* double perovskite Ba2TmNbO6: r2SCAN+rVV10 D_calc 7.16 g/cm3, decomposition energy ΔE_d (compound minus competing phases) -88 meV per atom
* orthorhombic CaPdCu (space group #74), (110) facet: r²SCAN surface energy 1.1 J m-2
* tetragonal Lu2Au2Sn (space group #127), (211) facet: r²SCAN work function 3.9 eV
* tetragonal ordered W0.625Mo0.375 (space group #123), (113) facet: r²SCAN work function 4.0 eV